Computed values

Compound & Symmetry & Method & Bare conduction-electron plasma energy E$_p$ [eV] & Minimum unscreened ħω_p over polarizations [eV] & Lowest plasmon energy ħω_pl [eV] & Negative of the ratio of the real to the imaginary part of the permittivity at 633 nm & Solar absorptance α$_s$ (opaque) [%] & VLT (10 nm film) [%] \\
\hline
Pd$_3$Zn$_2$In$_2$ & C2/m & r2SCAN meta-GGA & 6.78 & 5.88 & 11.68 & 1.0 & 30 & 43 \\